Formula  Symmetry  Case  Functional  Result  observed
trigonal Li13InNb14O28  P-3  -  DFT-r2SCAN  density 5.82 g/cm³; energy above competing phases 78 meV/atom; cohesive energy 5.93 eV/atom  -
cubic Sr3LaAl2Ta2O12  Pn-3m  -  DFT-r2SCAN  formation energy -3.3 eV/atom  -
cubic Os2HfSi  Fm-3m  -  DFT-r2SCAN  magnetic moment 0.0 μB/atom  -
Ti9Ta11Ge8C16  R-3m  -  DFT-r2SCAN  magnetic moment 0.0 μB/atom  -
Ca2RhH6  Fm-3m  (110) surface  DFT-r2SCAN  surface energy 0.7 J/m2  -
monoclinic Sc2Te3  C2/c  -  DFT-r2SCAN  density 5.18 g/cm³; energy above competing phases -50 meV/atom; cohesive energy 4.41 eV/atom  Sc2Te3 (hexagonal): density 5.29 g/cm³ (298 K); Sc2Te3 (phase not stated): cohesive energy 4.38 eV per atom (heats of formation)
triclinic Co2TiSi4O12  P-1  -  r2SCAN+U+rVV10  volume 12 Å³/atom  -
Ca3VO4  Cmmm  -  r2SCAN+U  formation energy -3.0 eV/atom  -
monoclinic CsRh3O6  C2/m  (100)-oriented surface  DFT-r2SCAN  surface energy 0.8 J/m2  -
tetragonal Ta2W9As  P4/nmm  -  DFT-PBEsol  formation energy -0.1 eV/atom  -
SrZn4Te5  P213  -  r2SCAN+rVV10  volume 29 Å³/atom  -
rhombohedral Bi25RuO40  R3  -  DFT-r2SCAN  volume 17 Å³/atom  -
cubic CaAgAsS3  P213  P(S) defect  the study of a defect (r2SCAN, along one configuration coordinate)  room-temperature width of the acceptor's emission band 0.40 eV; defect's Huang-Rhys factor 14.7  -
rhombohedral YAuO2  R-3m  -  HSE06 with spin-orbit coupling where it matters, at 300 K  density-of-states mass of the electrons in HSE06 1.05 mₑ  -
tetragonal Hf2N2Po  P42/nmc  -  DFT-HSE06  calculated least direct gap 1.51 eV; calculated band gap with spin-orbit coupling 0.95 eV  -
tetragonal Na14Tl  P42/mnm  -  DFT-r2SCAN  calculated band gap 0.0 eV  -
monoclinic Ba2SrAs2S6  Cc  -  DFT-r2SCAN  density-of-states mass of the electrons 6.01 mₑ; density-of-states mass of the holes 6.34 mₑ; electrons' least distance to the next band, among the states near their edge 0.00 eV; electron mass in the lightest direction 2.02 mₑ; electron mass in the heaviest direction 2.92 mₑ; distance from the electrons' edge to the other spin's 0.00 eV  -
tetragonal ScFe2Co4Pt9  P4/mmm  (114)-oriented surface  RPBE  adsorption energy of H by RPBE -0.48 eV; adsorption energy of OH by RPBE -0.39 eV; adsorption energy of H less that of OH by RPBE -0.10 eV  -
Sr2MgTeO6  C2/m  (001) surface  DFT-r2SCAN  surface energy 1.4 J/m2  -
tetragonal Ni20GaGe2B6N  I4mm  spin-restricted  DFT-r2SCAN  calculated band gap 0.0 eV  -
rhombohedral PbMg3Ti4O12  R-3  -  DFT-r2SCAN  formation energy -3.1 eV/atom  -
monoclinic ZrTaS4  P2/m  -  rev-vdW-DF2  magnetic moment 0.0 μB/atom  -
cubic PtPbBi  F-43m  (110)-oriented surface  r2SCAN+rVV10  work function 4.2 eV  -
Gd2ThSiO4N2  Cmc21  -  DFT-HSE06  calculated band gap 4.2 eV  -
triclinic Ag7Hg4AlSn3TcTe8Se8  P1  -  r2SCAN+rVV10  shear modulus 12 GPa; Young's modulus 32 GPa  -
orthorhombic PdPt2Ag12Au21  Pmmm  -  DFT-r2SCAN  shear modulus 30 GPa; Young's modulus 84 GPa  -
orthorhombic TiTaFeCoAs2  Pmn21  -  DFT-r2SCAN  calculated band gap 1.4 eV  -
Heusler Co2MnSn  -  (311)-oriented surface  DFT-r2SCAN  work function 4.2 eV  -
orthorhombic Zn2ScTi2TaO10  Pbcm  -  DFT-r2SCAN  formation energy -2.9 eV/atom  -
CuAlGe2N4  Pc  -  DFT-r2SCAN  formation energy -0.4 eV/atom  -
orthorhombic ordered BeTe0.25Se0.75  Pmm2  (122)-oriented surface  r2SCAN+rVV10  surface energy 0.6 J/m2  -
ScVO4  P2/c  -  r2SCAN (on a learned potential's structures, which DFT didn't relax again where its forces were small, with any size correction from that potential's own relaxations)  migration barrier for interstitial H along the easiest path 0.4 eV  -